First-principles data

* interstitial H in amorphous In2O3 (in cells of 150 atoms), mean over samples: DD-PBE0 (remark: a learned potential made the glass; not checked against measurements; some of its traps are shallow in r2SCAN, and may ionise in a larger cell) (+1/-1) charge transition level below the conduction band minimum, between the most stable site of each charge state -0.93 eV
* oxygen interstitial defect in amorphous In-Ga-Zn oxide of metal composition In:Ga:Zn = 2:1:2, at a site where it rests at charge 0 as a peroxide ion, with O bonded to Ga at 1.97 Å, In at 2.24 Å, and O bonded to Zn at 1.98 Å, Zn at 2.00 Å, Zn at 2.43 Å: HSE06 (relaxed in HSE06) (remark: a learned potential made the glass; not checked against measurements, and a related check on crystals missed; the RPA puts such levels lower in energy; one site in one model; a lower form exists; includes a lasting rearrangement of the glass) (0/2-) charge transition level below the CBM 0.85 eV